Simulation summary

Task: estimate the r2SCAN result for HfTiCo2B6 (C2/m) (at 2.5 GPa).
Answer: longest distance from Co to its first shell of neighbours 2.266 Å and change in volume -0.905 %

Q: What does PBEsol give for PbMo6C3Ge4 (R3m)?
A: The volume is 15.2 Å³ per atom.

Task: estimate the PBEsol result for GdBi2O4Cl (P4/mmm) (-3% biaxial strain in the (001) plane, other dimensions held).
Answer: largest spin moment on one atom 6.802 μB, energy relative to the unstrained cell 26.41 meV/atom and mean in-plane stress, positive in tension -9.080 GPa

Task: estimate the HSE06 result for La2RhPdB2N2 (C222).
Answer: density of states within about 0.4 eV of the Fermi level 0.241 states/eV per atom

Task: estimate the r2SCAN result for Cd3MgS3Te (P3m1) (at 4 GPa).
Answer: volume 25.3 Å³ per atom

Task: estimate the PBEsol result for In3PAsSb (P3m1).
Answer: formation energy -0.12 eV per atom

Task: estimate the N12 result for SrZrTeO6 (P312).
Answer: volume 14.7 Å³ per atom

Q: What does LDA give for HfMnIr2Co2Ga2 (P-4m2)?
A: The density of states within about 0.2 eV of the Fermi level is 0.371 states/eV per atom, the spin polarisation near the Fermi level is -12.81 %, the largest spin moment on one atom is 2.922 μB and the orbital moment of the most magnetic element is 0.055 μB.

Q: What does PET-OMat-S (machine-learned potential) give for ordered In0.6Ga0.4P (P4/mmm)?
A: The volume is 21.7 Å³ per atom.

Task: estimate the PET-OMAD-S (machine-learned potential) result for SrAsP2 (P-1).
Answer: bulk modulus 46 GPa

Q: What does BLYP give for MoCo3Si4 (R3)?
A: The formation energy is -0.15 eV per atom.

Task: estimate the HSE06 result for ordered HgS0.5Se0.5 (R3m) (R3m order with 12% unlike pairs).
Answer: calculated band gap 0.00 eV

Q: What does HSE06 give for Mg8S3Se4Te (P4/mmm)?
A: The calculated band gap is 2.12 eV.

Q: What does LDA give for C26H8Cl2F14N2O4 (P-1) (remark: doubtful)?
A: The hole mass (harmonic mean over directions) is 4.669 m_e.

Task: estimate the r2SCAN result for RbAg3I6 (Cmmm).
Answer: formation energy -0.62 eV per atom

Task: estimate the DD-r²SCANH result for C2H6Hg (P21/c).
Answer: calculated band gap 6.56 eV